A C atom (bonded to 2 O, and to Si of the surface) of intact adsorbed CO2 on unpassivated silicon (100) in the p(2×2) tilted-dimer structure (coverage 0.85 per nm²) was studied in r²SCAN+rVV10, where its shortest C-O bond distance equals 1.19 Å, its C-O bond length (max) equals 1.38 Å, its C–Si bond length to the surface equals 1.99 Å and its height relative to the topmost heavy atom of the surface before adsorption equals 1.5 Å.